Computed values

orthorhombic intermetallic LaPd<sub>2</sub>Rh<sub>2</sub>Hg (#44); r2SCAN; average distance from Rh to its 6 nearest neighbors 2.683 Å